Computed values

| formula | space group | method | remark | enthalpy of mixing ΔH_mix from the Cmcm end members La3NbO7 and Y3NbO7 [meV atom⁻¹] |
|---|---|---|---|---|
| orthorhombic La2YNbO7 | Ama2, #40 | DFT (PBE) | doubtful: it includes the strain energy of another functional's geometry | -13.19 |